| crystal | case | theory | remark | In 1s binding energy shift in the initial-state approximation, relative to the In mean in the pristine film [eV] | initial-state In 1s core-level binding energy shift relative to the same atom in the defect-free structure [eV] |
|---|---|---|---|---|---|
| InGaZnO4 in a low-density amorphous state at 5.24 g/cm³ | In atom (bonded to 5 O; 2.56 Å from the defect) at an O vacancy holding one H (charge -1; as H on metal; the missing O was bonded to 2 In and 1 Ga; nearest metals In at 1.6 Å, In at 2.0 Å, In at 2.9 Å, In at 3.5 Å and Ga at 3.5 Å) | r²SCAN | not checked against measurements; a learned potential made the glass; metals trap two of the electrons, and in HSE06 such forms are almost never as stable as charge +1; without the cell's charged background, about 0.2 eV higher per unit of positive charge; with the core hole its sign may differ | 0.47 | 0.33 |